Computed values

r²SCAN+rVV10 run on (2×2)-O_hcp/Ru(0001) at θ_O = 0.25, C atom (bonded to 2 H, N and C; C-N 1.48 Å, C-C 1.54 Å) of intact adsorbed trimethyl(pyrrolidino)silane, coverage 0.99 per nm² finished: C-H bond length (min) = 1.09 Å, longest C–H bond = 1.10 Å, height h above the top non-H atom of the adsorbate-free slab = 2.9 Å
r²SCAN+rVV10 run on low-cristobalite SiO2 (101) facet terminated by single silanols at 4.9/nm², C atom (in CH3Al; bonded to 3 H and Al) of the adsorbed product of the step O-AlMe2* + H → O-AlMe* + CH4 (earlier: AlMe3 monomer binds at O-H and loses Me as CH4), coverage 0.61 per nm² (remark: the product may have lower forms) finished: C-H bond length (min) = 1.09 Å, longest C–H bond = 1.10 Å, interatomic distance between bonded C and Al atoms = 1.97 Å, height h above the top non-H atom of the adsorbate-free slab = 1.8 Å
r²SCAN+rVV10 run on β-Si3N4(0001) slab terminated by 6.0 NH2 and 6.0 NH per square nanometer of surface, C atom (in C4H10Al; bonded to 2 H, C and Al; one of 2 alike) of the adsorbed product of the step N-H* + AlEt3 → N-AlEt2* + C2H6, coverage 0.67 per nm² (remark: the product may have lower forms) finished: C-H bond length (min) = 1.09 Å, longest C–H bond = 1.10 Å, carbon–carbon bond length = 1.53 Å, interatomic distance between bonded C and Al atoms = 2.00 Å, height h above the top non-H atom of the adsorbate-free slab = 1.3 Å
r²SCAN+rVV10 run on hydroxylated (-111) face of monoclinic-phase HfO2 bearing 2.3 terminal and 2.3 bridging OH groups per square nanometer, C atom (bonded to 2 H and 2 C; C-C 1.53 to 1.54 Å) of intact adsorbed BuPO3H2, coverage 0.76 per nm² (remark: at best metastable, as a reacted form is lower) finished: C-H bond length (min) = 1.09 Å, longest C–H bond = 1.10 Å, height h above the top non-H atom of the adsorbate-free slab = 3.0 Å
r²SCAN+rVV10 run on uncovered (110) face of molybdenum, C atom (bonded to 3 H and C) of intact adsorbed EtCOOH, coverage 0.89 per nm² finished: C-H bond length (min) = 1.09 Å, longest C–H bond = 1.10 Å, carbon–carbon bond length = 1.52 Å, height h above the top non-H atom of the adsorbate-free slab = 3.4 Å
r²SCAN+rVV10 run on pristine RuAl(110), C atom (bonded to 3 H and C; one of 2 alike) of intact adsorbed iPrOH, coverage 1.00 per nm² finished: C-H bond length (min) = 1.09 Å, longest C–H bond = 1.11 Å, carbon–carbon bond length = 1.51 Å, height h above the top non-H atom of the adsorbate-free slab = 3.2 Å
r²SCAN+rVV10 run on amorphous InGaZnO4 with 6.9 OH per nm², C atom (bonded to 3 H and N; one of 8 alike) of intact adsorbed Ti(NMe2)4, coverage 0.86 per nm² (remark: one small patch, and a learned potential made the glass; the surface is metastable, as it has a lower form) finished: C-H bond length (min) = 1.09 Å, longest C–H bond = 1.10 Å, interatomic distance between bonded C and N atoms = 1.45 Å, height h above the top non-H atom of the adsorbate-free slab = 3.7 Å
r²SCAN+rVV10 run on hydroxylated α-Al2O3(0001) (15.3 bridging OH/nm²), C atom (bonded to 2 H, N and C; one of 4 alike) of intact adsorbed Zr(NEtMe)4, coverage 0.73 per nm² finished: C-H bond length (min) = 1.09 Å, longest C–H bond = 1.10 Å, interatomic distance between bonded C and N atoms = 1.46 Å, carbon–carbon bond length = 1.53 Å, height h above the top non-H atom of the adsorbate-free slab = 3.0 Å